Calculated properties

HSE06 hybrid DFT predicts that a neutral Pd-site vacancy (V(Pd)) in tantalum palladium carbide (Ta2PdC) (space group R-3m, rhombohedral) (28-atom cell, chemical potentials of the pure elements) (remark: doubtful: it includes the strain energy of another functional's geometry) has a formation energy of 2.83 eV.

DFT (PBEsol) gives a neutral Nb-on-Si antisite defect (Nb(Si)) (10-fold site) in titanium niobium silicide (Ti2NbSi6) (space group C222, orthorhombic) (36-atom cell, chemical potentials of the pure elements) a formation energy of 2.18 eV.